- ZrMoZn4 in F-43m, cubic: r²SCAN+SOC (remark: doubtful: the average over energy may be far from the value at the Fermi level itself, and can even change the other way) average DOS within approximately ±0.4 eV of the Fermi level 0.582 states/eV per atom
- In2GaP3 in R3, rhombohedral, indium-site silicon (site 2 of 2), 1 in 16: DFT (LDA) theoretical largest eigenvalue gap in the neighborhood of the Fermi level 0.629 eV, theoretical gap between the highest occupied and lowest unoccupied levels 0.000 eV
- LiHoSe2 in R-3m, rhombohedral: DFT (r2SCAN) magnetization M 1.00 μB/atom
- NbWS2Se2 in P3m1, trigonal, neutral tungsten self-interstitial, 48-atom cell: DFT (r2SCAN) average DOS within approximately ±0.4 eV of the Fermi level 0.433 states/eV per atom
- IrRh2NiAl4 in R-3m, rhombohedral: DFT-PBEsol (remark: doubtful: the cell is unstable against strain in DFT) elastic stiffness constant C11 317.7 GPa, elastic stiffness constant C12 177.6 GPa, elastic stiffness constant C13 126.8 GPa, elastic stiffness constant C33 371.7 GPa, elastic stiffness constant C44 0.21 GPa
- Al2TaNbO8 in Cm, Si substituting for Al (site 1 of 2), 1 in 8: DFT-PBEsol (remark: doubtful) theoretical largest eigenvalue gap in the neighborhood of the Fermi level 3.691 eV
- TaIrZn2 in F-43m, cubic: hybrid DFT (HSE06) theoretical bandgap energy 0.46 eV
- Ti3Zn2O, (001) film, about 8 Å thick (on the ordered crystal's own axes): DFT (r2SCAN) E_vac − EF 3.70 eV
- Co2Pd2Ni5 in C2/m, monoclinic, (100) slab, 20.5 Å film: DFT-PBEsol theoretical bandgap energy 0.00 eV
- BaMg4In8 in C2/m, monoclinic, neutral interstitial nitrogen atom, 26-atom cell: DFT (r2SCAN) average DOS within approximately ±0.4 eV of the Fermi level 0.358 states/eV per atom
- Zr2TiMoC4 in R3m, rhombohedral, carbon-site phosphorus (next to 3 Mo and 3 Zr), 1 in 16: PET-OMAD-S (machine-learned potential) (remark: doubtful: the cell, or its vacuum, may be too small for this result) energy of substitution -0.08 eV
- Y2PdGe in Amm2, orthorhombic, (110) slab, 11.5 Å film: DFT (r2SCAN) average DOS within approximately ±0.2 eV of the Fermi level 0.514 states/eV per atom
- GaAl5As5Sb in Pm, Se substituting for As (site 5 of 5), 1 in 20: DFT (r2SCAN) energy of substitution 0.69 eV
- Zr2CoGa3, film with its surfaces parallel to the (10-10) planes, about 9 Å thick (on the ordered crystal's own axes), with Si for the outermost Ga: DFT (r2SCAN) average DOS within approximately ±0.2 eV of the Fermi level 0.837 states/eV per atom
- LaAg2Sn in P63/mmc, hexagonal, (10-10) slab, 12.4 Å film: SOGGA average DOS within approximately ±0.2 eV of the Fermi level 0.614 states/eV per atom
- RuCo6 in R-3, rhombohedral, (10-11) slab, 4.1 Å film: DFT (r2SCAN) magnetization M 1.92 μB/atom
- Ti2MoAl5 in P4/mmm, neutral Mo-on-Ti antisite (site 2 of 2), 32-atom cell, from the pure elements: DFT (LDA) (remark: doubtful: it includes the strain energy of another functional's geometry) formation energy 0.51 eV
- Mg5Se4Te in I-4m2, (100) surface, 8.6 Å film: HSE12s electron affinity 3.19 eV
- BaLaTi2O6 in P4/mmm, tetragonal, neutral vacancy on the titanium sublattice, 30-atom cell, from the pure elements: r²SCAN+D3(BJ) formation energy 6.93 eV
- Sc8CS4 in R-3m, rhombohedral, scandium-site zirconium (4-fold site), 3.12% Zr: TM average DOS within approximately ±0.4 eV of the Fermi level 0.568 states/eV per atom
- NaHgPO4 in Cmcm, orthorhombic, phosphorus-site germanium, 1 in 4: r²SCAN+D3(BJ) energy of substitution 5.48 eV
- Ge2SnSiC6 in Cm: DFT (LDA) (remark: doubtful: it includes the strain energy of another functional's geometry) ΔE_mix vs. Imm2 GeSiC3 and Imm2 GeSnC3 1.040 meV/atom
- SrIrNiZn in R3m, rhombohedral: SevenNet-0 (machine-learned potential) average volume per atom 20.3 Å³ per atom
- RhAsTe in P213, cubic, (001) slab, 6.2 Å film: vdW-DF-cx (remark: doubtful: it includes the strain energy of another functional's geometry) surface energy 1.17 J m-2
- Ba2RhPdGa in P4/nmm, tetragonal: DFT-PBEsol average DOS within approximately ±0.4 eV of the Fermi level 0.457 states/eV per atom
- KNaC2 in Pnma, orthorhombic, potassium-site rubidium, 1 in 8: PET-OMat-S (machine-learned potential) energy of substitution 0.15 eV
- SnPt2O6 in C2/m, sheet, 1 layer: DFT-PBEsol harmonic average of the effective mass of holes over crystal directions 1.469 mₑ
- Ca2Rh2Fe2AsP3 in C2, monoclinic: DFT (LDA) average DOS within approximately ±0.4 eV of the Fermi level 0.598 states/eV per atom
- Hf2Co2In in P4/mbm, tetragonal: DFT (r2SCAN) ΔHf -0.28 eV per atom
- Ba2SrIn2As4 in C2/m, monoclinic: DFT (r2SCAN) harmonic average of the effective mass of holes over crystal directions 0.617 mₑ, G_VRH 21.26 GPa, Young's modulus E in the Hill approximation 54.08 GPa, Poisson's ratio (Hill) 0.272, polycrystalline longitudinal elastic wave velocity vl 3.543 km/s
- Mg2C3 in Pnnm, orthorhombic, magnesium-site sodium, 1 in 16: DFT-PBEsol (remark: doubtful: the moment doesn't fit the electron count, so bands are partly filled on this k-mesh) net spin magnetization integrated over the cell 0.688 Bohr magnetons, maximum atom-resolved spin moment 0.036 Bohr magnetons
- Y2ZnAl in Amm2, orthorhombic, neutral zinc-on-aluminum antisite defect, 24-atom cell: DFT (r2SCAN) (remark: doubtful: the result may have an error that comes from the set-up or the analysis) average outward movement of the atoms coordinating the defect site 0.014 angstrom